Within BEEF-vdW, CuAu3 in P63/mmc, no. 194 (remark: doubtful: it includes the strain energy of another functional's geometry) is found to have an enthalpy of mixing ΔH_mix with respect to pure P63/mmc copper and P63/mmc gold of -12.33 meV/atom.